Calculated properties

Calculations on O trapped at a vacancy of Pt in PtAl2 (space group Fm-3m) (O next to 3 Al) with RPBE on rescaled r²SCAN geometries (remark: not checked against measurements; the lowest interstitial has a host atom off its site, which may take a high barrier to reach; in the undisturbed crystal it would dissolve less, bind to vacancies more strongly and perhaps move faster) yield an interstitial O–vacancy binding energy without zero-point correction (positive = attractive) of 1.69 eV and an energy released when the vacancy captures an interstitial O atom (positive if exothermic, with r²SCAN zero-point correction) of 1.70 eV.